DFT results

At the DLPNO-CCSD(T)/CBS//B3LYP-D4 plus ωB97M-V/SMD solvation level, the aqueous cleavage of the Si-H bond of SiH(SiH3)2-H (a cluster model of silicon) by acid hydrolysis with H3O⁺ (adduct-free direct pathway, 1 M etchant, 3 added explicit waters) (remark: this method missed its lab check; probably too high, as the hydronium must stay beside the bond) shows an overall free-energy barrier ΔG‡ (25 °C, largest climb from the reactants or any earlier minimum) of 150.4 kJ mol⁻¹ and a log₁₀(k_TST/s⁻¹) per bond (25 °C, [etchant] = 1 M) of -13.6. According to ωB97M-V/SMD//B3LYP-D4, the aqueous cleavage of the Si-O bond of SiF3-OPO(OH)2 (a cluster model of phosphosilicate glass) by acid hydrolysis with H3O⁺ (3 further explicit waters, etchant at 1 mol/L, associative path) (remark: this method missed its lab check; probably too high, as the hydronium must stay beside the bond) has a Gibbs free energy barrier at 25 °C (largest rise from the reactants or any preceding minimum, including off-path minima) of 35.6 kJ mol⁻¹ and a log₁₀(k_TST/s⁻¹) per bond (25 °C, [etchant] = 1 M) of 6.6. At the ωB97M-V/SMD//B3LYP-D4 level, the aqueous cleavage of the Zn-O bond of Zn(OH)(H2O)2-OZn(OH)(H2O)2 (a cluster model of an oxide of In, Ga, Zn or Sn, such as IGZO or ITO) by NH2OH (by its O) (3 additional explicit water molecules, 1 M etchant, pathway in which the metal first binds the incoming group) (remark: this method missed its lab check; the metal has fewer neighbors than in many solids, so may react far more easily than its film; the metal may hold too few waters; ωB97M-V's barriers on metals are below measured ones; forms with a further bridge, which can be much lower, were left out) shows a Gibbs free energy barrier at 25 °C (largest rise from the reactants or any preceding minimum, including off-path minima) of 41.5 kJ mol⁻¹ and a log₁₀(k_TST/s⁻¹) per bond (25 °C, [etchant] = 1 M) of 5.5. According to LC-ωPBE-D3(BJ)/SMD//B3LYP-D4, the aqueous oxidation of the Ge-H bond of GeH(GeH3)2-H (a cluster model of germanium) by H2O2 with HF (concerted oxidation pathway, 3 extra explicit waters, 1 mol L⁻¹ pre-associated etchant) (remark: this method missed its lab check; B3LYP-D4 and ωB97M-V disagree, so the saddle may be misplaced; ωB97M-V's barriers for Ge and SiGe are far above those from measured etch rates) has an overall free-energy barrier ΔG‡ (25 °C, largest climb from the reactants or any earlier minimum) of 164.0 kJ mol⁻¹ and a log10(k_Eyring/s⁻¹) per bond at 25 °C with 1 mol/L pre-associated etchant of -15.9.